First-principles data

With MACE-MPA-0 (machine-learned potential), we obtain for TlInAs$_2$P$_4$Se$_{12}$ in P1 an energy of formation of -0.17 eV/atom.
Calculations on La$_4$BiAsSe$_2$ in P2/m with PBEsol yield an energy of formation of -1.66 eV/atom.
Calculations on Hf2TiVN4 in R-3m with r²SCAN yield an energy of formation of -1.69 eV/atom.
Calculations on Zr$_2$IrCo in Cmcm with PBEsol yield an energy of formation of -0.58 eV/atom.